Calculated properties

Task: estimate the HSE06 on r2SCAN geometries result for an O atom (bonded to 4 In; 2.73 Å from the defect) at interstitial H (charge +1; as a hydroxyl; nearest metals Ga at 2.4 Å, In at 2.6 Å, In at 2.7 Å, Zn at 2.8 Å and In at 3.0 Å) in amorphous In-Ga-Zn oxide (In:Ga:Zn = 3:1:1) (remark: such values missed their lab check; a learned potential made the glass; the sign means little, as η is near 1).
Answer: quadrupole coupling C_Q of ¹⁷O 2.16 MHz

Q: What does optB86b-vdW give for a bilayer heterojunction with a PtS2 top layer and a polar CuGaP2Se6 bottom layer (√3×√3 overlayer rotated by 30° on a 1×1 polar layer strained to match it, the polar layer's out-of-plane polarization pointing into PtS2, which sits on the side holding the Cu) (remark: not checked against measurements; the polarity is only the starting one, as the polar layer doesn't keep both)?
A: The electrostatic potential step (vacuum above minus below) is -0.464 V.

Task: estimate the rev-vdW-DF2 result for Al-terminated NiAl(100) with an adlayer of NO (slab area 1.0 × 10⁻¹⁴ cm² per cell) (remark: not checked against measurements; at best metastable in rev-vdW-DF2).
Answer: mean adsorption energy per adsorbate (negative if bound) (4.0 per nm²) -3.84 eV and mean adsorption energy per adsorbate (negative if bound) (8.0 per nm²) -3.80 eV

Task: estimate the HISS + transition-state theory with a kT/h prefactor result for a regular Al-O bond near the interface of amorphous Al2O3 on amorphous SiO2 (0.6 Å into the amorphous Al2O3 from interface 1, total charge 0, reaction: among the atoms of Al-O + HF, a step that breaks Al-O, Al-O, Al-F and O-H and forms Al-F, Al-F, O-H and O-H) (remark: one path at one site in one model; a more direct path may be much lower; not checked against measurements).
Answer: log10 of the zero-point-corrected forward rate per second (at 125 °C) -19.9, log10 of the zero-point-corrected forward rate per second (at 400 °C) -6.2, log10 of the zero-point-corrected reverse rate per second (at 125 °C) -15.9 and log10 of the zero-point-corrected reverse rate per second (at 400 °C) -3.9